Calculated properties

## amorphous Si2N2O with 1.7 NH2, 3.4 OH and 3.4 NH per nm², after replacing 3.4 OH per nm² by Br, cell area 1.18 nm²
r2SCAN+rVV10 results
remark: from a provisional projection; one patch of a glass that a learned potential made; the starting surface has a lower form
mean ICOHP of the intact back bonds to N, O before the modification (surface Si bonded to 1 Br of the added atoms): -8.23 eV
mean ICOHP of the intact back bonds to N, O after the modification (surface Si bonded to 1 Br of the added atoms): -8.21 eV